First-principles data

rhombohedral Fe$_4$CoSn$_2$ [R$\bar{3}$m]; SCAN+rVV10; magnetic moment per atom 1.7 μ_B/atom
Gd$_3$Al$_5$O$_{12}$ garnet, on the lattice of Gd3Ga5O12; mTASK; magnetic moment per atom 1.1 μ_B/atom
tetragonal CoAg [P4/nmm], on the lattice of CoPt; LDA; magnetic moment per atom 0.7 μ_B/atom
tetragonal BaSrMnZn2As2O2 [I4mm, #107], -0.5% biaxial strain in the (001) plane; BEEF-vdW; magnetic moment per atom 0.5 μ_B/atom
trigonal Rb$_2$LiCrI$_6$ [P$\bar{3}$m1], -2.25% biaxial strain in the (0001) plane; GGA-PBEsol; magnetic moment per atom 0.3 μ_B/atom
hexagonal TiCoAl [P$\bar{6}$2m]; rMS-RPBEl; magnetic moment per atom 0.0 μ_B/atom
rhombohedral NiAg$_2$Mn$_2$O$_6$ [R$\bar{3}$]; rSCAN (remark: not the ground state); magnetic moment per atom 0.7 μ_B/atom
YMn3In9 [C2/m]; HSE; magnetic moment per atom 0.8 μ_B/atom
monoclinic V$_2$InO$_6$ [C2/m], +0.75% biaxial strain in the (001) plane; r²SCAN; magnetic moment per atom 0.1 μ_B/atom
CsUAuTe3 [Cmcm]; HSE; magnetic moment per atom 0.3 μ_B/atom
hexagonal VNi$_3$ [P6$_3$/mmc], on the lattice of VCu3; HISS; magnetic moment per atom 0.7 μ_B/atom
trigonal Mo$_3$Co$_4$Sn$_2$ [P$\bar{3}$m1]; HSE; magnetic moment per atom 0.9 μ_B/atom
tetragonal UFeAs$_2$ [P4/nmm], +1% uniaxial strain along [100]; GGA-PBEsol; magnetic moment per atom 0.1 μ_B/atom
tetragonal La$_2$Ni$_4$CoSi$_3$ [P$\bar{4}$m2], +1.8% shear strain between [100] and [001]; GGA-PBEsol; magnetic moment per atom 0.2 μ_B/atom
tetragonal Mn$_2$Mo$_3$Pt$_2$Ni$_3$ [P4/mmm], +2% biaxial strain in the (110) plane, other dimensions held; r²SCAN (remark: doubtful: the cells may be in different spin or electronic states, so their differences needn't come from the stated change); magnetic moment per atom 1.0 μ_B/atom
tetragonal WCo$_4$Al$_3$ [I4/mmm]; HSE; magnetic moment per atom 0.4 μ_B/atom
rhombohedral Hf$_2$VS$_6$ [R$\bar{3}$], at 1 GPa; AM05+SOC; magnetic moment per atom 0.1 μ_B/atom
CrPt2Al [P4/mmm]; LDA; magnetic moment per atom 0.0 μ_B/atom
rhombohedral MnTeS$_2$ [R$\bar{3}$m], +2% biaxial strain in the (0001) plane, other dimensions held; HSE; magnetic moment per atom 1.0 μ_B/atom
CrS$_2$, ultrathin sheet; GGA-PBEsol (remark: not the ground state); magnetic moment per atom 0.7 μ_B/atom
monoclinic FePtCuNi$_2$ [Cm], R3m order with 20% unlike pairs; TASK; magnetic moment per atom 0.9 μ_B/atom
monoclinic MoVPt$_2$Te$_8$ [P2]; GGA-PBEsol (remark: doubtful); magnetic moment per atom 0.0 μ_B/atom
Co2Au3In2Bi [Pmm2], at 12 GPa; LDA; magnetic moment per atom 0.2 μ_B/atom
orthorhombic Co$_2$PtSiO$_4$ [Fmm2]; HSE; magnetic moment per atom 0.8 μ_B/atom